r2SCAN, with independent particles predicts that orthorhombic SnSc4S2 in Cmcm, #63 (gap: HSE06) has a thickness for an optical density of 3 at 193 nm of 64 nm, a film's refractive index n at 193 nm of 1.50 and a film's extinction coefficient k at 193 nm of 1.70. perturbation theory (r2SCAN) gives hexagonal K3As (potassium arsenide) in P63/mmc, #194 an electronic permittivity, as AMSET was given it of 6.2. r²SCAN predicts that cubic Rh3Hf in Pm-3m, #221 has an energy of formation of -0.78 eV/atom. the Bethe-Salpeter equation for an X-ray absorption spectrum (on r2SCAN's bands) gives zuktamrurite (iron diphosphide) a cross-section at the first peak of the P K edge by the Bethe-Salpeter equation of 0.36 Mb.